RbYHgTe3 (#63) | r²SCAN+rVV10 shifted to the HSE06 gap | n_a(589 nm): 3.11 | n_b(589 nm): 2.94 | refractive index along the c axis at 589 nm: 3.27